According to PBE, SnMgO2 (space group Imma, no. 74) (Imm2 order) has a configurational energy (Imma ordering taken as zero) of -0.001 meV/atom.